Simulation summary

* trigonal RbCoMn2O6 (P-31m), temperature: 300: Boltzmann equation in r2SCAN+U (remark: without scattering by spins) κl,avg (300 K, phonon BTE, r2SCAN+U) 26.57 W m-1 K-1, lattice thermal conductivity along the least conductive direction at room temperature (r2SCAN+U) 1.90 W m-1 K-1, κ_lat anisotropy (most conductive over least conductive direction) at room temperature calculated with r2SCAN+U 20.5
* rhombohedral MgNiO2 (R-3m), temperature: 300, grain: 20: Boltzmann equation in r2SCAN+U (remark: without scattering by spins) κl,avg (300 K, phonon BTE, r2SCAN+U) 25.83 W m-1 K-1, r2SCAN+U BTE phonon thermal conductivity κph in the direction of poorest heat conduction at room temperature 22.72 W m-1 K-1, κL,max/κL,min at room temperature from the r²SCAN+U phonon BTE 1.21, κl,avg at room temperature and grain size d = 20 nm from r²SCAN+U 9.7 W m-1 K-1
* rhombohedral AlCr(BO3)2 (R-3), temperature: 300, grain: 20: Boltzmann equation in r2SCAN+U (remark: without scattering by spins) κl,avg (300 K, phonon BTE, r2SCAN+U) 41.50 W m-1 K-1, r2SCAN+U BTE phonon thermal conductivity κph in the direction of poorest heat conduction at room temperature 37.55 W m-1 K-1, κL,max/κL,min at room temperature from the r²SCAN+U phonon BTE 1.16, κl,avg at room temperature and grain size d = 20 nm from r²SCAN+U 12.6 W m-1 K-1
* BaCu2O4 (Pnma), temperature: 300: Boltzmann equation in r2SCAN+U κl,avg (300 K, phonon BTE, r2SCAN+U) 8.51 W m-1 K-1, lattice thermal conductivity along the least conductive direction at room temperature (r2SCAN+U) 1.94 W m-1 K-1, κ_lat anisotropy (most conductive over least conductive direction) at room temperature calculated with r2SCAN+U 10.7, r2SCAN+U average phonon linewidth-to-frequency ratio at room temperature 1.9 %, proportion of κ_lat due to intermode phonon tunnelling at room temperature (Boltzmann transport, r²SCAN+U) 7.47 %
* AgCu3O2 (I4132), temperature: 300: Boltzmann equation in r2SCAN+U κl,avg (300 K, phonon BTE, r2SCAN+U) 1.54 W m-1 K-1, r2SCAN+U BTE phonon thermal conductivity κph in the direction of poorest heat conduction at room temperature 1.54 W m-1 K-1, κL,max/κL,min at room temperature from the r²SCAN+U phonon BTE 1.00, r2SCAN+U BTE mode-averaged phonon linewidth normalized by frequency at room temperature 5.35 %, proportion of κ_lat due to intermode phonon tunnelling at room temperature (Boltzmann transport, r²SCAN+U) 27.24 %
* CuBe2O2F (R-3m), temperature: 300, grain: 20: Boltzmann equation in r2SCAN+U κl,avg (300 K, phonon BTE, r2SCAN+U) 78.82 W m-1 K-1, r2SCAN+U BTE phonon thermal conductivity κph in the direction of poorest heat conduction at room temperature 60.40 W m-1 K-1, κL,max/κL,min at room temperature from the r²SCAN+U phonon BTE 1.46, r2SCAN+U BTE mode-averaged phonon linewidth normalized by frequency at room temperature 0.52 %, proportion of κ_lat due to intermode phonon tunnelling at room temperature (Boltzmann transport, r²SCAN+U) 0.52 %, κl,avg at room temperature and grain size d = 20 nm from r²SCAN+U 23.3 W m-1 K-1
* α-oxovanadium(IV) sulfate, temperature: 300: Boltzmann equation in r2SCAN+U (remark: without scattering by spins) κl,avg (300 K, phonon BTE, r2SCAN+U) 8.19 W m-1 K-1, lattice thermal conductivity along the least conductive direction at room temperature (r2SCAN+U) 3.99 W m-1 K-1, κ_lat anisotropy (most conductive over least conductive direction) at room temperature calculated with r2SCAN+U 2.6
* rocksalt nickelous oxide, temperature: 300, grain: 20: Boltzmann equation in r2SCAN+U (remark: without scattering by spins) κl,avg (300 K, phonon BTE, r2SCAN+U) 42.03 W m-1 K-1, r2SCAN+U BTE phonon thermal conductivity κph in the direction of poorest heat conduction at room temperature 42.03 W m-1 K-1, κL,max/κL,min at room temperature from the r²SCAN+U phonon BTE 1.00, κl,avg at room temperature and grain size d = 20 nm from r²SCAN+U 11.1 W m-1 K-1 [lab value: thermal conductivity 20 W/(m K) (ceramic, 300 K, 11.5% porosity)]
* tetragonal TaV3O4(PO4)4 (P4), temperature: 300: Boltzmann equation in r2SCAN+U κl,avg (300 K, phonon BTE, r2SCAN+U) 6.19 W m-1 K-1, lattice thermal conductivity along the least conductive direction at room temperature (r2SCAN+U) 3.31 W m-1 K-1, κ_lat anisotropy (most conductive over least conductive direction) at room temperature calculated with r2SCAN+U 2.3, r2SCAN+U average phonon linewidth-to-frequency ratio at room temperature 1.3 %, proportion of κ_lat due to intermode phonon tunnelling at room temperature (Boltzmann transport, r²SCAN+U) 7.22 %
* 2H-copper aluminum dioxide (P63/mmc), temperature: 300, grain: 20: Boltzmann equation in r2SCAN+U κl,avg (300 K, phonon BTE, r2SCAN+U) 63.83 W m-1 K-1, r2SCAN+U BTE phonon thermal conductivity κph in the direction of poorest heat conduction at room temperature 55.01 W m-1 K-1, κL,max/κL,min at room temperature from the r²SCAN+U phonon BTE 1.48, r2SCAN+U BTE mode-averaged phonon linewidth normalized by frequency at room temperature 1.56 %, proportion of κ_lat due to intermode phonon tunnelling at room temperature (Boltzmann transport, r²SCAN+U) 0.40 %, κl,avg at room temperature and grain size d = 20 nm from r²SCAN+U 16.5 W m-1 K-1 [lab value: CuAlO2 (delafossite, R-3m): thermal conductivity 3.5 W/(m K) (298 K, bulk material)]
* rhombohedral BeAlTiO3(BO3) (R3), temperature: 300: Boltzmann equation in r2SCAN+U κl,avg (300 K, phonon BTE, r2SCAN+U) 15.65 W m-1 K-1, r2SCAN+U BTE phonon thermal conductivity κph in the direction of poorest heat conduction at room temperature 13.79 W m-1 K-1, κL,max/κL,min at room temperature from the r²SCAN+U phonon BTE 1.20, r2SCAN+U BTE mode-averaged phonon linewidth normalized by frequency at room temperature 0.88 %, proportion of κ_lat due to intermode phonon tunnelling at room temperature (Boltzmann transport, r²SCAN+U) 1.90 %
* monoclinic Na3Cu2AuO6 (C2/m), temperature: 300: Boltzmann equation in r2SCAN+U κl,avg (300 K, phonon BTE, r2SCAN+U) 11.59 W m-1 K-1, lattice thermal conductivity along the least conductive direction at room temperature (r2SCAN+U) 2.88 W m-1 K-1, κ_lat anisotropy (most conductive over least conductive direction) at room temperature calculated with r2SCAN+U 9.2, r2SCAN+U average phonon linewidth-to-frequency ratio at room temperature 2.6 %, proportion of κ_lat due to intermode phonon tunnelling at room temperature (Boltzmann transport, r²SCAN+U) 3.47 %
* FeAlF5 (Cmcm), temperature: 300: Boltzmann equation in r2SCAN+U (remark: without scattering by spins) κl,avg (300 K, phonon BTE, r2SCAN+U) 3.33 W m-1 K-1, lattice thermal conductivity along the least conductive direction at room temperature (r2SCAN+U) 2.36 W m-1 K-1, κ_lat anisotropy (most conductive over least conductive direction) at room temperature calculated with r2SCAN+U 2
* rhombohedral CoAlO3 (R-3), temperature: 300, grain: 20: Boltzmann equation in r2SCAN+U κl,avg (300 K, phonon BTE, r2SCAN+U) 44.19 W m-1 K-1, r2SCAN+U BTE phonon thermal conductivity κph in the direction of poorest heat conduction at room temperature 43.03 W m-1 K-1, κL,max/κL,min at room temperature from the r²SCAN+U phonon BTE 1.04, r2SCAN+U BTE mode-averaged phonon linewidth normalized by frequency at room temperature 0.50 %, proportion of κ_lat due to intermode phonon tunnelling at room temperature (Boltzmann transport, r²SCAN+U) 1.00 %, κl,avg at room temperature and grain size d = 20 nm from r²SCAN+U 11.8 W m-1 K-1
* tetragonal PtTiO4 (I41md), temperature: 300: Boltzmann equation in r2SCAN+U κl,avg (300 K, phonon BTE, r2SCAN+U) 18.23 W m-1 K-1, r2SCAN+U BTE phonon thermal conductivity κph in the direction of poorest heat conduction at room temperature 16.76 W m-1 K-1, κL,max/κL,min at room temperature from the r²SCAN+U phonon BTE 1.26, r2SCAN+U BTE mode-averaged phonon linewidth normalized by frequency at room temperature 1.27 %, proportion of κ_lat due to intermode phonon tunnelling at room temperature (Boltzmann transport, r²SCAN+U) 2.60 %
* Ba3WO6 (P21/c), temperature: 300: Boltzmann equation in r2SCAN+U κl,avg (300 K, phonon BTE, r2SCAN+U) 0.81 W m-1 K-1, r2SCAN+U BTE phonon thermal conductivity κph in the direction of poorest heat conduction at room temperature 0.70 W m-1 K-1, κL,max/κL,min at room temperature from the r²SCAN+U phonon BTE 1.37, r2SCAN+U average phonon linewidth-to-frequency ratio at room temperature 6.2 %, relative coherence contribution to the lattice thermal conductivity at room temperature (r2SCAN+U) 55 %